Mg3Au2Al (Ibam) by DFT-r2SCAN -> 5d orbital population per Au atom (occupied states) 9.7, barycentre of the filled part of the Au 5d band referenced to the Fermi energy -5.48 eV, 3p orbital population per Al atom (occupied states) 2.9, barycentre of the filled part of the Al 3p band referenced to the Fermi energy -3.90 eV
Sm$_{3}$Li$_{4}$Ge$_{4}$ (Immm) by DFT-r2SCAN -> 5d orbital population per Sm atom (occupied states) 2.2, barycentre of the filled part of the Sm 5d band referenced to the Fermi energy -1.80 eV, 4s orbital population per Ge atom (occupied states) 1.4, barycentre of the filled part of the Ge 4s band referenced to the Fermi energy -7.88 eV, 4p orbital population per Ge atom (occupied states) 3.4, barycentre of the filled part of the Ge 4p band referenced to the Fermi energy -1.65 eV
Np$_{3}$UTl$_{3}$S$_{8}$ (R-3m) by r2SCAN+rVV10 -> 6d orbital population per Np atom (occupied states) 2.0, 5f orbital population per Np atom (occupied states) 4.1, barycentre of the filled part of the Np 5f band referenced to the Fermi energy -1.00 eV, 3p orbital population per S atom (occupied states) 4.5, barycentre of the filled part of the S 3p band referenced to the Fermi energy -3.49 eV
RbTl3Br4 (Cmmm) by r2SCAN+rVV10 -> 4p orbital population per Rb atom (occupied states) 6.0, occupied Rb 4p band center relative to the valence band maximum -9.98 eV, 6s orbital population per Tl atom (occupied states) 2.0, occupied Tl 6s band center relative to the valence band maximum -3.85 eV, 6p orbital population per Tl atom (occupied states) 0.8, 4p orbital population per Br atom (occupied states) 5.5